We ran r2SCAN on Ru2Pt (C2/c) and found that its electron-phonon resistivity at 300 K is 24.7 micro-ohm cm. When Ti₂SiN (R3m, rhombohedral) is calculated with PBEsol, the electron-phonon resistivity at 300 K is 10.9 micro-ohm cm. We ran PBEsol on TaTi4Al5 (P4/mmm) and found that its electron-phonon resistivity at 300 K is 21.6 micro-ohm cm. When SrAuGe₃ (I4mm, tetragonal) is calculated with r2SCAN, the electron-phonon resistivity at 300 K is 23.3 micro-ohm cm. When BaAg₂PtAu (I4mm, tetragonal) is calculated with PBEsol, the electron-phonon resistivity at 300 K is 12.9 micro-ohm cm. When Ta₄NbVC₃ (P3m1, trigonal) is calculated with r2SCAN, the electron-phonon resistivity at 300 K is 23.5 micro-ohm cm. When NbW₂ (Cmme, orthorhombic) is calculated with PBEsol, the electron-phonon resistivity at 300 K is 6.8 micro-ohm cm. We ran r2SCAN on NbCd₃ (Pm3̄m, cubic) (at the lattice parameters of NbIr₃) and found that its electron-phonon resistivity at 300 K is 5.5 micro-ohm cm. When Ti₂AlN (R3̄m, rhombohedral) is calculated with r2SCAN, the electron-phonon resistivity at 300 K is 22.3 micro-ohm cm. Experiment gives Ti2AlN (P63/mmc) a resistivity of 25 μΩ cm (300 K, residual resistivity ratio 8.6). We ran PBEsol on Ir₂CuZn₄ (Cmmm, orthorhombic) and found that its electron-phonon resistivity at 300 K is 6.4 micro-ohm cm. We ran PBEsol on ScAg₂In₄ (P4/mmm, tetragonal) and found that its electron-phonon resistivity at 300 K is 16.3 micro-ohm cm. We ran PBEsol on Hf₂SiP₃ (P4̄m2, tetragonal) (remark: doubtful) and found that its electron-phonon resistivity at 300 K is 24.3 micro-ohm cm.